DFT results

* dried amorphous SiO2, with strained, exposed Si and 1.4 free OH per nm², O atom (in CH3O; bonded to C, and to Si of the surface) of reacted SiPh(OMe)3 (split into C8H11O2Si (on O) and CH3O (on Si)), coverage 0.69 per nm²: r2SCAN on r2SCAN+rVV10 geometries (remark: one small patch, and a learned potential made the glass; the surface is metastable, as it has a lower form; other products may be lower) Bader charge of O (ground state) -1.38 e, Bader charge of O (with the core hole, counting its charge) -0.77 e, adsorbate's gain of Bader electrons with the core hole (which overstates the charge transfer) 0.15
* α-Al2O3 (0001) (hydroxylated, bridging OH: 15.3 nm⁻²), surface O atom (bonded to 2 Al, and to Si of the adsorbate; accepting an H bond from O; 0.1 Å above the adsorbate-free surface's top heavy atom) beside the adsorbed product of the step O-H* + Si(OEt)4 → O-Si(OEt)3* + EtOH, θ = 0.73 nm⁻²: r2SCAN on r2SCAN+rVV10 geometries (remark: the product may have lower forms) Bader charge of O (ground state) -1.63 e, Bader charge of O (with the core hole, counting its charge) -0.93 e
* hydroxylated monoclinic HfO2 (-111) facet with 2.3 terminal OH and 2.3 μ-OH groups per nm², O atom (bonded to C and Hf; accepting an H bond from O) of intact adsorbed Hf(OMe)4, θ = 0.76 nm⁻²: r2SCAN on r2SCAN+rVV10 geometries (remark: a bond of the surface opens) Bader charge of O (ground state) -1.22 e, Bader charge of O (with the core hole, counting its charge) -0.71 e, adsorbate's gain of Bader electrons with the core hole (which overstates the charge transfer) 0.18